r2SCAN predicts that the (211) facet of Cl1 F3 Sn2 [P2<sub>1</sub>3, #198] has a surface energy of 0.27 J/m².
r2SCAN predicts that the (20-23) facet of B2 C2 Ti2 W1 [P-6m2, #187] has a surface energy of 2.70 J/m².
PBEsol gives the (110) facet of zincblende manganese mononitride (no spin) a surface energy of 1.70 J/m².
r2SCAN gives the (100) facet of Ir1 Mo1 Os8 [Amm2, #38] a surface energy of 3.07 J/m².
r2SCAN gives the (110) facet of Cs1 Ge2 Li1 [Fd-3m, #227] a surface energy of 0.35 J/m².
r2SCAN gives the (01-12) facet of C2 N7 Nb1 Ta2 Zr6 [R3m, #160] a surface energy of 2.16 J/m².
r2SCAN predicts that the (211) facet of Ge1 Sn2 [C2/m, #12] has a surface energy of 0.84 J/m².
r2SCAN predicts that the (114) facet of La1 O1 P1 Zn1 [P4/nmm, #129] has a surface energy of 0.92 J/m².
r2SCAN gives the (041) facet of Ba2 Mg1 O3 [C2/c, #15] a surface energy of 0.73 J/m².
r2SCAN gives the (110) surface of MoSi [Pm-3m] a surface energy of 1.38 J/m².
r2SCAN predicts that the (321) surface of TiO2 [I-42d] (remark: may be polar) has a surface energy of 0.97 J/m². Experiment gives TiO2 (rutile, P42/mnm) a mean surface energy of 2.2 J/m² (surface enthalpy).
r2SCAN predicts that the (311) surface of Fe3Zn [Fm-3m] has a surface energy of 2.13 J/m².
r2SCAN gives the (11-23) facet of Co1 Mn3 Si4 [R3, #146] a surface energy of 1.82 J/m².
r2SCAN predicts that the (112) facet of B1 Co1 Ni1 [Ima2, #46] has a surface energy of 2.43 J/m².
r2SCAN predicts that the (100) facet of Fe2 Ge1 O5 [Ima2, #46] (remark: may be polar) has a surface energy of 1.24 J/m².
r2SCAN gives the (111) facet of Ca3 Co2 La1 N4 Ni2 [P-4, #81] a surface energy of 1.35 J/m².
r2SCAN predicts that the (110) facet of Ba1 I8 Rb6 [Fm-3m, #225] has a surface energy of 0.21 J/m².
r2SCAN+rVV10 predicts that the (107) facet of In1 Sb1 Sn3 [Imma, #74] has a surface energy of 0.57 J/m².
r2SCAN+rVV10 predicts that the (211) facet of Ca1 Cs2 Te2 [Ibam, #72] has a surface energy of 0.30 J/m².
r2SCAN+rVV10 predicts that the (001) surface of W3Se5S5 [P1] has a surface energy of 0.13 J/m².
r2SCAN predicts that the (101) facet of Fe4 Ni1 Pd3 [I4/mmm, #139] has a surface energy of 1.87 J/m².
r2SCAN predicts that the (100) facet of Al1 As1 Si1 Te1 [F-43m, #216] has a surface energy of 0.24 J/m².
r2SCAN predicts that the (310) facet of F2 Hg1 O2 Te1 [Cmcm, #63] (remark: perhaps lowered by a distortion) has a surface energy of 0.25 J/m².
r2SCAN gives the (121) facet of orthorhombic barium lead oxide a surface energy of 0.91 J/m².